Q: What does RPBE//r²SCAN+rVV10 give for the reaction Zr-O-H* + Sn(NMe2)4 → Zr-O-Sn(NMe2)3* + HNMe2 (next cycle's ligand exchange; following O-H* + ZrCl4 → O-ZrCl3* + HCl and then O-ZrCl3* + H2O → O-ZrCl2(OH)* + HCl and then O-ZrCl2(OH)* + H2O → O-ZrCl(OH)2* + HCl and then O-ZrCl(OH)2* + H2O → O-Zr(OH)3* + HCl; the grafted Zr is bonded to one O and one OH of the surface) on α-cristobalite SiO2(101) slab with 4.9 single Si–OH groups per square nanometer of surface (slab area 1.63 nm² per cell) (remark: r2SCAN+rVV10 missed its lab check on barriers; a barrierless path may exist)?
A: The Ea (from the adsorbed state) is 0.05 eV, the transition-state energy relative to the separated reactants is 0.12 eV, the Ea,rev (from adsorbed products) is 0.37 eV and the overall energy barrier including desorption (largest rise from any state to a subsequent one) is 0.26 eV.

Task: estimate the HSE06-D3(BJ)//r²SCAN+rVV10 result for the reaction Si-H* + Si2Cl6 → Si-Si(SiCl3)Cl2* + HCl (ligand exchange on a hydrogen-ended surface; SiCl3 = trichlorosilyl) on H-terminated Si(110) (one H per surface Si atom) (slab area 1.25 nm² per cell) (remark: not checked against measurements).
Answer: Ea (from the adsorbed state) 2.49 eV, transition-state energy relative to the separated reactants 1.94 eV, Ea,rev (from adsorbed products) 1.74 eV and overall energy barrier including desorption (largest rise from any state to a subsequent one) 2.49 eV

Task: estimate the HSE06-D3(BJ)//r²SCAN+rVV10 with a CCSD(T) cluster correction result for the etch step (*Ge)2(*GeBr)GeBr + MeOH(g) → (*Ge)2(*GeBr)Ge(OCH3) + HBr(g) (MeOH replacing Br) on dimerized Ge(100)-(2×1) with one terminal Ge-Br bond per dimer atom (supercell cross-section 1.28 nm²) (remark: r2SCAN+rVV10 missed its lab check on barriers; the saddle may be that of another motion).
Answer: energy barrier from the adsorbed reactants to the transition state 1.09 eV, transition-state energy relative to the separated reactants 0.88 eV, reverse barrier height measured from the adsorbed product state 0.47 eV and overall energy barrier (largest increase from any state to a subsequent one, including desorption) 1.09 eV